Calculated properties

| Formula | Symmetry | Theory | Mass that the first step takes up as F2 [%] |
|---|---|---|---|
| Ca3ScAl8 | P-4m2, #115 | r2SCAN | 5.0 |